1. Y$_4$As$_2$Te$_3$ (No. 187): MACE-MPA-0+D3(BJ) (machine-learned potential) C11 -48.83 GPa, C12 172.6 GPa, C13 22.83 GPa, C33 85.60 GPa, C44 6.96 GPa
2. ferroelectric LiNbO3 (R3c), +1.6% uniaxial strain along [0001], other dimensions held: HSE06@PBE theoretical VBM–CBM gap 5.42 eV; vs lab value: unstrained LiNbO3 (R3c): optical gap = 3.81 eV (powder, direct allowed Tauc fit, UV-Visible Tauc plot)
3. Na$_6$Cl$_5$Br (No. 65), -1.5% biaxial strain in the (010) plane: r2SCAN meta-GGA harmonic average of the effective mass of holes over crystal directions 1.387 mₑ
4. cubic rubidium lead iodide: MS2 electron effective mass 0.16 mₑ